* isolated Ag adatom on Au(111) under 1.5% biaxial compressive strain: r²SCAN+rVV10 shortest distance to an Au atom at the transition state of the lowest-barrier hop 2.66 Å, transition-state height above the clean surface's topmost atom, for the lowest-barrier hop 2.09 Å, Bader charge at the transition state of the lowest-barrier hop 0.27 e, magnitude of the adatom's Hirshfeld magnetic moment (spin only) at the easiest hop's transition state 0.00 μB